First-principles data

adsorbate-free Pt (111) facet, surface Pt atom (bonded to 9 Pt, and to F of the adsorbate; 0.1 Å above the adsorbate-free surface's top heavy atom) beside the adsorbed product of the step WF6 → WF5* + F*, adsorbed at a surface density of 0.94 × 10¹⁴ per cm² by r²SCAN+rVV10 (remark: the program warned about the relaxation's electronic state; the product may have lower forms) -> smallest bonded Pt–Pt distance 2.80 Å, d_max(Pt–Pt) 2.82 Å, substrate–adsorbate bond distance d(Pt–F) 1.94 Å